Computed values

We ran HSE06 hybrid DFT on NiZrS2 in P3m1, trigonal and found that its theoretical least direct gap is 1.10 eV and its density is 5.25 g/cm³.